Computed values

Mg2Cd3ZnS6 (P2/m, no. 10) by r²SCAN => harmonic mean of the directional hole effective masses 0.446 mₑ
C8H7ClO2Ru (P-1, no. 2) by r²SCAN+D3(BJ) (remark: doubtful) => harmonic mean of the directional hole effective masses 7.775 mₑ
Mg3Zn3S4Se2 (P3m1, no. 156), -1% uniaxial strain along [1-100] by r²SCAN => harmonic mean of the directional hole effective masses 0.502 mₑ, energy difference ΔE with respect to the unstrained lattice 0.503 meV/atom, applied uniaxial stress (σ > 0 for tension) -0.710 GPa
α-cristobalite GeO2 (P41212), +1.2% shear strain between [100] and [001] by r²SCAN => harmonic mean of the directional hole effective masses 2.642 mₑ, energy difference ΔE with respect to the unstrained lattice 0.303 meV/atom, τ_shear 0.526 GPa
BaP2O4H4 (Ccce, no. 68) by MS-B86bl => harmonic mean of the directional hole effective masses 1.544 mₑ
Sr2SiGeH12 (R-3m) by GGA-PBEsol (remark: doubtful) => harmonic mean of the directional hole effective masses 0.597 mₑ
C10H10Br6IN2P (C2/m, no. 12) by LDA (remark: doubtful) => harmonic mean of the directional hole effective masses 1.289 mₑ
rocksaline MgMoN2, -1.5% biaxial strain in the (0001) plane by optB88-vdW => harmonic mean of the directional hole effective masses 0.466 mₑ